Task: estimate the r2SCAN meta-GGA result for the (0001) surface of Mn5Ge3 in P63/mcm, No. 193.
Answer: adsorption energy of intact H2O (r²SCAN) -0.65 eV

Task: estimate the r2SCAN meta-GGA result for the (110) surface of niobium metal in Im-3m, No. 229.
Answer: adsorption energy of intact H2O (r²SCAN) -0.60 eV